{"formula": "NaNbO₆W", "sg": "R3, rhombohedral", "case": "start: r²SCAN", "xc": "G0W0 from r2SCAN", "least direct gap by G0W0 from r2SCAN [eV]": 3.98, "excess of the least direct gap over the band gap by G0W0 from r2SCAN [eV]": 0.00}
{"formula": "CaPPd", "sg": "P6₃/mmc, hexagonal", "xc": "r2SCAN meta-GGA", "energy of formation [eV per atom]": -1.12}